Calculated properties

Sc2MgO [R-3m], (10-11) surface; DFT-PBEsol; surface energy 1.31 J/m²
V5SiC2 [#140], (310) facet; DFT-r2SCAN; surface energy 2.89 J/m²
ordered FeGa0.5Al0.5 [#47], (110) facet; DFT-r2SCAN; surface energy 1.73 J/m²
CaAu6 [C2/c], (010) surface; DFT-r2SCAN; surface energy 0.91 J/m²
Bi8Ge7NbTe20 [Cm], (001) surface; r2SCAN+rVV10; surface energy 0.16 J/m²
C40 NbSi2, (10-13) facet; DFT-r2SCAN; surface energy 2.28 J/m²
Ni6O7 [#2], (-121) facet; DFT-r2SCAN; surface energy 1.04 J/m²
ordered Cd0.8Zn0.2Se [#160], (11-20) facet; DFT-r2SCAN; surface energy 0.34 J/m²